Calculated properties

formula  case  theory  ionisation energy [eV]
Ge4SSe3  ultrathin sheet  HSE06  4.5